Computed values

formula, case, theory, ²⁷Al C_Q [MHz], spin density integrated over the atom's Voronoi cell [electrons]
wurtzite aluminum nitride, "Co on the Al site (Co_{Al}), charge -2, spin 1, about C1 symmetry, nucleus: Al with 4 N at 1.81 to 1.94 Å, 3.01 Å from the atom with the most spin", r²SCAN on HSE06 geometries, -7.79, -0.003